Formula & Space group & Case & Theory & Remark & Result \\
\hline
RhPt2 & I41/amd & (001) surface, 11.6 Å film & HISS & doubtful: it includes the strain energy of another functional's geometry & E$_{surf}$ 2.6 J/m2 \\
(11-20)-oriented CoPt$_2$Cu surface & R3m & 8.0 Å film & HSE06 & - & density of states within about 0.2 eV of the Fermi energy 0.289 states/eV per atom; maximum atom-resolved spin moment 2.340 μB \\
TaMo3SeS5Te2 & Cm & - & HSE06+D3(BJ) & - & calculated electronic band gap 0.0 eV \\
VOF & P41212 & (001) surface, 4.6 Å film & r2SCAN+D3(BJ)-ATM & - & E$_{surf}$ 1.8 J/m2 \\
VMn$_2$Se$_3$ & Pm & iron dopant on a manganese site (8-fold site), 1 in 8 & rVV10 & - & lattice parameter a 7.101 Å; lattice constant b 3.554 Å; cell parameter along the c axis 9.742 Å; average distance from the impurity site to the 8 nearest atoms 2.575 Å; ΔV/V (per-atom volumes) -0.940 % \\
KNaMg$_2$P$_2$ & P4mm & neutral phosphorus vacancy (site 1 of 2), 24-atom cell & PBEsol & doubtful: the moment doesn't fit the electron count, so bands are partly filled on this k-mesh & total spin magnetic moment of the cell 0.850 μB; maximum atom-resolved spin moment 0.014 μB \\
(1 0 1)-oriented Pd$_4$Bi$_3$ surface & I4/mmm & 10.4 Å film & HSE06 & - & density of states within about 0.2 eV of the Fermi energy 0.358 states/eV per atom \\
(1 1 1)-oriented Pt$_3$O$_4$ surface & Pm-3n & 8.1 Å film & LDA & - & density of states within about 0.2 eV of the Fermi energy 0.882 states/eV per atom \\
CaHf$_4$S$_8$ & R-3m & tungsten dopant on a hafnium site (site 1 of 2), 1 in 8 & r²SCAN & - & density of states within about 0.4 eV of the Fermi energy 0.299 states/eV per atom \\
In$_2$PSb & - & slab model of the (110) surface, about 9 Å thick, with As for the outermost P & TM & - & EA 3.9 eV \\
WMoS$_3$Se & C2/m & - & r2SCAN+rVV10 & - & harmonic mean of the directional hole effective masses 0.778 m0 \\
Ga$_8$P$_5$As$_3$ & R3m & - & PBEsol & - & calculated widest DOS gap near the Fermi level E$_F$ 0.948 eV; calculated ε(lowest unoccupied) − ε(highest occupied) 0.948 eV \\
(0001)-oriented Ni$_3$AuSb$_8$ surface & R-3 & 7.3 Å film & HSE06 & doubtful: it includes the strain energy of another functional's geometry & E$_{surf}$ 1.1 J/m2 \\
Mn$_2$AlSi & - & slab model of the (100) surface, about 8 Å thick (on the ordered crystal's own axes), with Zn for the outermost Al & PBEsol & - & mean distance to the closest neighbouring atom 2.486 Å; thickness t measured between outermost atomic centres 6.046 Å; nearest-neighbour separation between a substitutional atom and the host film 2.607 Å \\
(1 0 0)-oriented K$_4$OBr$_2$ surface & I4/mmm & 12.8 Å film & vdW-DF2 & - & EA 2.5 eV \\
BiSBr & P2$_1$/m & - & r2SCAN+D3(BJ) & - & harmonic mean of the directional hole effective masses 1.770 m0 \\
Sr$_2$Au$_2$PAs & P-6m2 & - & MACE-MPA-0 (machine-learned potential) & - & frequency of the lowest Γ-point optical mode (negative values denote imaginary frequencies) 53.27 1/cm \\
BaRhAl6 & P4/mmm & neutral Rh interstitial, 32-atom cell, from the pure elements & PET-OMAD-S (machine-learned potential) & - & ΔE$_f$ -2.0 eV \\
MgHg3ZnTe5 & R3m & - & r2SCAN-L & doubtful: it includes the strain energy of another functional's geometry & E$_f$ -0.4 eV/atom \\
Ca$_2$SnSiO$_6$ & C2/m & - & rigid-ion Morse (force field) & - & arithmetic mean of the Voigt and Reuss shear moduli 92.40 GPa; Hill-averaged Young's modulus 235.2 GPa; highest phonon frequency at q = 0 for the cell used in the calculation 826.7 1/cm; Poisson's ratio (Voigt–Reuss–Hill average) 0.273; aggregate compressional wave velocity V$_P$ 7.799 km s⁻¹; aggregate shear-wave velocity V$_S$ 4.359 km s⁻¹ \\
KCrSeTe & R3m & neutral tellurium vacancy, 28-atom cell & HSE06 & - & calculated ε(lowest unoccupied) − ε(highest occupied) 0.000 eV; total spin magnetic moment of the cell 23 μB; maximum atom-resolved spin moment 3.650 μB \\
SrAu2AgZn2 & P-3m1 & (11-20) surface, 4.5 Å film & LDA & - & calculated electronic band gap 0.0 eV \\
TaMo$_3$ & P4/nmm & tungsten dopant on a tantalum site, 1 in 8 & HSE06 & - & substitution energy E$_{sub}$ 0.6 eV \\
(1 1 0)-oriented In$_2$GeSTe$_2$ surface & I4mm & 11.8 Å film & PBEsol & - & workfunction 4.2 eV \\
V$_3$MnGa$_2$C$_2$ & P3m1 & lead dopant on a gallium site (next to 6 Ga and 6 V), 25% Pb & BEEF-vdW & - & density of states within about 0.4 eV of the Fermi energy 0.702 states/eV per atom; spin polarization near E$_F$ 3.07 %; total spin magnetic moment of the cell 3.601 μB; maximum atom-resolved spin moment 1.873 μB \\
Au$_5$Ag$_5$Al$_2$ & C2/m & mercury dopant on an aluminum site, 1 in 6 & SCAN+rVV10 & - & density of states within about 0.4 eV of the Fermi energy 0.269 states/eV per atom \\
(0 1 0)-oriented YSc$_5$P$_6$ surface & C2/m & 5.6 Å film & HSE06 & doubtful: it includes the strain energy of another functional's geometry & E$_{surf}$ 1.8 J/m2 \\
HfTiSnS6 & No. 8 & sheet, 1 layer & r2SCAN+D3(BJ) & - & harmonic mean of the directional hole effective masses 0.394 m0 \\
BaSrAu$_4$ & P6/mmm & neutral strontium vacancy, 24-atom cell & HSE06 & - & density of states within about 0.4 eV of the Fermi energy 0.235 states/eV per atom \\
Sc3RhGaAl2Sn2 & - & (010) film, about 12 Å thick ({10-10} on the underlying hexagonal axes), with Zr for the outermost Sc & BEEF-vdW & - & density of states within about 0.2 eV of the Fermi energy 0.323 states/eV per atom \\
Sn$_4$GeSSe$_9$ & Cm & - & rVV10 & - & frequency of the lowest Γ-point optical mode (negative values denote imaginary frequencies) 32.34 1/cm \\
SrSc$_2$O$_4$ & Cmcm & neutral scandium vacancy, 42-atom cell, from the pure elements & r²SCAN & - & ΔE$_f$ 13.5 eV \\